| compound | case | theory | remark | shortest bond from adsorbate S to surface Mo [Å] | largest change in sulfur-hydrogen bond length on adsorption [Å] |
|---|---|---|---|---|---|
| EtSH adsorbed on Mo(110), with half a layer of O in threefold hollows (2×1) | coverage 0.89 per nm², intact | r²SCAN+rVV10 | at best metastable, as a reacted form is lower in r2SCAN+rVV10 | 2.45 | 0.016 |